| compound | symmetry | functional | range-separation parameter μ [Å⁻¹] |
|---|---|---|---|
| Na2Hg2Se3 | C2/c | a fit to the RPA's screening (on r2SCAN's bands) | 1.11 |